Calculations on Ag3Ni (space group P6_3/mmc) with PBEsol yield a formation energy of 0.18 eV per atom.
With r2SCAN, we obtain for TiCuPbH6 (space group F-43m) (remark: doubtful: it includes the strain energy of another functional's geometry) a formation energy of 0.23 eV per atom.